Formula & Symmetry & Case & Method & Remark & Result & experimental value \\
\hline
ScCuIn & P6_3/mmc & - & MACE-MPA-0 (machine-learned potential) & - & shear modulus (Hill average) 41.85 GPa; Young's modulus (Hill average) 105.8 GPa; elastic constant C11 151.9 GPa; elastic constant C12 63.13 GPa; elastic constant C13 37.21 GPa; elastic constant C33 110.0 GPa & - \\
V5Ru3 & Cmmm & - & PET-OMat-S (machine-learned potential) & - & shear modulus (Hill average) 103.1 GPa; Young's modulus (Hill average) 268.9 GPa; Poisson's ratio (Hill average) 0.304; longitudinal speed of sound in a polycrystal 6.525 km/s; transverse speed of sound in a polycrystal 3.461 km/s; elastic Debye temperature 484.2 K & - \\
MnNiGa & I4mm & - & OFR2 & - & net magnetic moment 1.0 μB/atom & - \\
Na2LiAg3C6 & R32 & uniaxial strain ∥ [11-20]: +0.75% & r2SCAN & - & calculated band gap 2.2 eV & - \\
Mo4S7Se & Cm & - & r2SCAN & - & hole mass (harmonic mean over directions) 0.759 m_e & - \\
HfO2 & Pca2_1 & - & HSE06 & - & lattice constant a 5.245 Å; lattice constant b 5.034 Å; lattice constant c 5.061 Å; density 10.46 g/cm³; mean distance to the nearest neighbour 2.062 Å & HfO2 (phase not stated): density 10 g/cm³ \\
Ca2ZnAuN & P4/mmm & - & SevenNet-l3i5 (machine-learned potential) & - & shear modulus (Hill average) 31.54 GPa; Young's modulus (Hill average) 80.69 GPa; elastic constant C11 108.0 GPa; elastic constant C12 22.72 GPa; elastic constant C13 38.34 GPa; elastic constant C33 143.1 GPa & - \\
Zn2SnSiAs4 & I-4 & - & LDA & doubtful: it includes the strain energy of another functional's geometry & formation energy -0.1 eV/atom & - \\
wolframite InTaO4 & P2/c & - & DD-RSH-CAM+SOC & - & calculated smallest direct gap 6.780 eV & - \\
MgSe & R3m & uniaxial strain ∥ [1-100]: +1.6% & HSE12 & - & calculated band gap 3.9 eV & unstrained MgSe (zincblende, F-43m): band gap 4.0 eV \\
ScTiAl6 & P4/mmm & - & MACE-MPA-0 (machine-learned potential) & - & formation energy -0.4 eV/atom & - \\
LiAg2La3O6 & C2/m & - & PBEsol & without LO-TO splitting & highest zone-center phonon frequency 603 cm-1 & - \\